Task: estimate the harmonic transition-state theory on RPBE//rev-vdW-DF2 result for the reaction NiCp(NO)* → Ni(Cp)* + NO* on Ni/Si-terminated NiSi(111) precovered with 2.6 H per nm² (surface cell area 1.16 nm²) (remark: the layer rearranges into a higher form than its reference, and a lower one may exist; may be too fast, as any rise to the separated fragments isn't counted).
Answer: log10 of the forward rate constant in s⁻¹ at 200 °C 12.9, log10 of the forward rate constant in s⁻¹ at 300 °C 12.9, log10 of the forward rate constant in s⁻¹ at 400 °C 12.9 and log₁₀ of the reaction probability per gas-surface collision at 300 °C, without blocking by the layer -0.9

Task: estimate the harmonic transition-state theory on optB88-vdW//rev-vdW-DF2 result for the reaction AlH3(N(CH3)3)* → AlH3* + N(CH3)3* on Al-terminated θ-CuAl2(001) precovered with 1.1 iPr-amd per nm² (1.83 nm² cell, iPr-amd: N,N'-diisopropylacetamidinate) (remark: the same calculation in rev-vdW-DF2 missed its lab check on clean surfaces' barriers; may be too fast, as any rise to the separated fragments isn't counted).
Answer: log10 of the forward rate constant in s⁻¹ at 200 °C 6.7, log10 of the forward rate constant in s⁻¹ at 300 °C 7.9, log10 of the forward rate constant in s⁻¹ at 400 °C 8.8 and log₁₀ of the reaction probability per gas-surface collision at 300 °C, without blocking by the layer 0.0

Task: estimate the harmonic transition-state theory on r2SCAN+rVV10//rev-vdW-DF2 result for the surface reaction Ni(CH2CHCH2)2* + H* → Ni(CH2CHCH2)* + CH3CHCH2* on the Al-terminated Ni2Al3(10-11) surface (remark: the same calculation in rev-vdW-DF2 missed its lab check on barriers; a lower path, on which other bonds change too, may exist; an earlier saddle may be higher).
Answer: log10 of the forward rate coefficient in s⁻¹ per surface site at 200 °C, for unit coverages of the reactants -1.3, log10 of the forward rate coefficient in s⁻¹ per surface site at 300 °C, for unit coverages of the reactants 1.2, log10 of the forward rate coefficient in s⁻¹ per surface site at 400 °C, for unit coverages of the reactants 2.9 and log10(k_rev/s⁻¹) at 300 °C, per site at unit coverages -5.2

Task: estimate the harmonic transition-state theory on rev-vdW-DF2 result for the reaction Ru(acac)3* → Ru(acac)2* + acac* on Al-terminated RuAl(100) precovered with 11.2 H per nm² (1.61 nm² cell, acac: acetylacetonate) (remark: this method missed its lab check on clean surfaces' barriers; may be too fast, as any rise to the separated fragments isn't counted).
Answer: log10 of the forward rate constant in s⁻¹ at 200 °C 6.6, log10 of the forward rate constant in s⁻¹ at 300 °C 7.9 and log10 of the forward rate constant in s⁻¹ at 400 °C 8.8

Task: estimate the harmonic transition-state theory on RPBE//rev-vdW-DF2 result for the dissociation of adsorbed O3 into adsorbed O2 and O on the Rh(211) surface precovered with 1.7 MeCp ligands per nm² (surface cell area 1.78 nm²) (remark: an adsorbed state may be short-lived; it may split as it lands; the layer has a lower arrangement that the search missed; no saddle was found on the path).
Answer: log10 of the forward rate constant in s⁻¹ at 200 °C 10.0, log10 of the forward rate constant in s⁻¹ at 300 °C 10.6 and log10 of the forward rate constant in s⁻¹ at 400 °C 11.1

Task: estimate the harmonic transition-state theory on RPBE//rev-vdW-DF2 result for CH3CH(CH3)OH* dissociating to CH3CH(CH2)OH* + H* on Ru(0001) at 1.9 chd/nm² (1.59 nm² cell, chd: 1,3-cyclohexadiene) (remark: may be too fast, as any rise to the separated fragments isn't counted; the reactant is unbound in this method, so this means little).
Answer: log10 of the forward rate constant in s⁻¹ at 200 °C 2.1, log10 of the forward rate constant in s⁻¹ at 300 °C 3.9 and log10 of the forward rate constant in s⁻¹ at 400 °C 5.1

Task: estimate the harmonic transition-state theory on RPBE//rev-vdW-DF2 result for CH3OH(a) → CH2OH(a) + H(a) on the Mo(110) surface with a preadsorbed chlorine density of 8.9 atoms/nm² (surface cell area 1.12 nm²) (remark: the layer rearranges into a higher form than its reference, and a lower one may exist; the reactant is unbound in this method, so this means little).
Answer: log10 of the forward rate constant in s⁻¹ at 200 °C -12.9, log10 of the forward rate constant in s⁻¹ at 300 °C -8.8 and log10 of the forward rate constant in s⁻¹ at 400 °C -6.0

Task: estimate the harmonic transition-state theory on rev-vdW-DF2 result for the reaction of adsorbed HF with adsorbed O to form adsorbed OH and adsorbed F on iridium (100) (remark: this method missed its lab check on barriers; no saddle was found on the path).
Answer: log10 of the forward rate coefficient in s⁻¹ per surface site at 200 °C, for unit coverages of the reactants 12.0, log10 of the forward rate coefficient in s⁻¹ per surface site at 300 °C, for unit coverages of the reactants 12.0 and log10 of the forward rate coefficient in s⁻¹ per surface site at 400 °C, for unit coverages of the reactants 11.9

Q: What does harmonic transition-state theory on rev-vdW-DF2 give for the reaction Si3H8* → SiH3SiHSiH3* + H* on Si-terminated tetragonal MoSi2(112) precovered with 8.1 Cl per nm² (1.24 nm² cell) (remark: this method missed its lab check on clean surfaces' barriers; the surface itself rearranges; the layer has a lower arrangement that the search missed; the layer rearranges into a higher form than its reference, and a lower one may exist; may include a further rebuilding of the surface)?
A: The log10 of the forward rate constant in s⁻¹ at 200 °C is -7.5, the log10 of the forward rate constant in s⁻¹ at 300 °C is -4.1 and the log10 of the forward rate constant in s⁻¹ at 400 °C is -1.7.

Task: estimate the harmonic transition-state theory on r2SCAN+rVV10//rev-vdW-DF2 result for SiH3N(CH3)2(ads) → N(CH3)2(ads) + SiH3(ads) on the Si-terminated (111) surface of CoSi2 at a CO precoverage of 3.6 nm⁻² (surface cell area 1.12 nm²) (remark: the same calculation in rev-vdW-DF2 missed its lab check on clean surfaces' barriers; a lower path may have been missed; may be too fast, as any rise to the separated fragments isn't counted).
Answer: log10 of the forward rate constant in s⁻¹ at 200 °C 5.1, log10 of the forward rate constant in s⁻¹ at 300 °C 6.3 and log10 of the forward rate constant in s⁻¹ at 400 °C 7.2

Task: estimate the harmonic transition-state theory on rev-vdW-DF2 result for F loss from HfF4* to give HfF3* and F* on the Si-terminated (210) facet of HfSi (axis convention b < c < a) (remark: this method missed its lab check on barriers).
Answer: log10 of the forward rate constant in s⁻¹ at 200 °C 4.8, log10 of the forward rate constant in s⁻¹ at 300 °C 6.3, log10 of the forward rate constant in s⁻¹ at 400 °C 7.4, log10(k_rev/s⁻¹) at 300 °C, per site at unit coverages 9.1 and log10 of the reactive sticking coefficient at 300 °C 0.0

Task: estimate the harmonic transition-state theory on r2SCAN+rVV10//rev-vdW-DF2 result for the reaction Ti(cyclo[CCHCHCHCH])(CH3)2(Cp)* → Ti(CH3)2(Cp)* + cyclo[CCHCHCHCH]* on Si-terminated C49-TiSi2(021) (axes a < c < b) (remark: the same calculation in rev-vdW-DF2 missed its lab check on barriers; DFT didn't follow the whole path).
Answer: log10 of the forward rate constant in s⁻¹ at 200 °C 1.4, log10 of the forward rate constant in s⁻¹ at 300 °C 3.5, log10 of the forward rate constant in s⁻¹ at 400 °C 5.0 and log10(k_rev/s⁻¹) at 300 °C, per site at unit coverages 0.7

Task: estimate the harmonic transition-state theory on RPBE//rev-vdW-DF2 result for the decomposition CH3NC(CH2)NCH2* → CH3NC(CH2)N* + CH2* on CuAl(001) in its η2 phase (Al/Cu-terminated, axes b < c < a).
Answer: log10 of the forward rate constant in s⁻¹ at 200 °C -2.0, log10 of the forward rate constant in s⁻¹ at 300 °C 0.7, log10 of the forward rate constant in s⁻¹ at 400 °C 2.7 and log10(k_rev/s⁻¹) at 300 °C, per site at unit coverages -7.1

Q: What does harmonic transition-state theory on r2SCAN+rVV10//rev-vdW-DF2 give for SiH3Cl* dissociation into SiH2Cl* and H* on Si-terminated NbSi2(10-12) with 6.5 preadsorbed Br atoms per nm² (surface cell area 1.53 nm²) (remark: the same calculation in rev-vdW-DF2 missed its lab check on clean surfaces' barriers; the surface itself rearranges; the layer rearranges into a higher form than its reference, and a lower one may exist; getting through the layer probably has a higher barrier)?
A: The log10 of the forward rate constant in s⁻¹ at 200 °C is 2.5, the log10 of the forward rate constant in s⁻¹ at 300 °C is 4.0, the log10 of the forward rate constant in s⁻¹ at 400 °C is 5.0, the log10(k_rev/s⁻¹) at 300 °C, per site at unit coverages is 5.7 and the log₁₀ of the reaction probability per gas-surface collision at 300 °C, without blocking by the layer is -9.0.

Task: estimate the harmonic transition-state theory on r2SCAN+rVV10//rev-vdW-DF2 result for Si2H6* → SiH3SiH2* + H* on a CoSi(100) slab (Co/Si-terminated) with a preadsorbed EtCp coverage of 1.9 nm⁻² (surface cell area 1.56 nm²) (remark: the same calculation in rev-vdW-DF2 missed its lab check on clean surfaces' barriers; it may split as it lands; the slab's lower magnetic state isn't used).
Answer: log10 of the forward rate constant in s⁻¹ at 200 °C 11.3, log10 of the forward rate constant in s⁻¹ at 300 °C 11.7 and log10 of the forward rate constant in s⁻¹ at 400 °C 11.9

Q: What does harmonic transition-state theory on optB88-vdW//rev-vdW-DF2 give for the reaction Zr(CH3O)(MeCp)2(CH3)* → Zr(CH3O)(MeCp)2(CH2)* + H* on Al-terminated D023-ZrAl3(110) (remark: the same calculation in rev-vdW-DF2 missed its lab check on barriers)?
A: The log10 of the forward rate constant in s⁻¹ at 200 °C is 6.3, the log10 of the forward rate constant in s⁻¹ at 300 °C is 7.4, the log10 of the forward rate constant in s⁻¹ at 400 °C is 8.2, the log10(k_rev/s⁻¹) at 300 °C, per site at unit coverages is 1.4 and the log10 of the reactive sticking coefficient at 300 °C is -0.5.

Task: estimate the harmonic transition-state theory on optB88-vdW//rev-vdW-DF2 result for the decomposition of AlH(CH3)2* to Al(CH3)2* + H* over Al/Ni-terminated NiAl(110) in the presence of coadsorbed CH3 (5.3 nm⁻²) (surface cell area 0.94 nm²) (remark: the same calculation in rev-vdW-DF2 missed its lab check on clean surfaces' barriers).
Answer: log10 of the forward rate constant in s⁻¹ at 200 °C 10.7, log10 of the forward rate constant in s⁻¹ at 300 °C 11.1, log10 of the forward rate constant in s⁻¹ at 400 °C 11.5, log10(k_rev/s⁻¹) at 300 °C, per site at unit coverages 10.4 and log₁₀ of the reaction probability per gas-surface collision at 300 °C, without blocking by the layer 0.0

Q: What does harmonic transition-state theory on rev-vdW-DF2 give for the reaction Mo(C6H6)* → Mo(cyclo[CCHCHCHCHCH])* + H* on Si-terminated Mo5Si3(110) (remark: this method missed its lab check on barriers)?
A: The log10 of the forward rate constant in s⁻¹ at 200 °C is -3.3, the log10 of the forward rate constant in s⁻¹ at 300 °C is -0.5, the log10 of the forward rate constant in s⁻¹ at 400 °C is 1.4 and the log10(k_rev/s⁻¹) at 300 °C, per site at unit coverages is 4.9.